Task: estimate the HSE06 + transition-state theory with a kT/h prefactor result for O vacancy near the amorphous SiO2/amorphous InGaZnO4 interface (6.3 Å into the amorphous InGaZnO4 from interface 2, total charge 0, reaction: the O vacancy + H2 → 2 H on its cations) (remark: one path at one site in one model; an end point may not be fully relaxed; more than one step, with one saddle converged; the products have a lower arrangement; not checked against measurements).
Answer: log10 of the reverse-reaction rate per second with zero-point vibrational energy correction, 125 °C 3.4 and log10 of the reverse-reaction rate per second with zero-point vibrational energy correction, 400 °C 7.5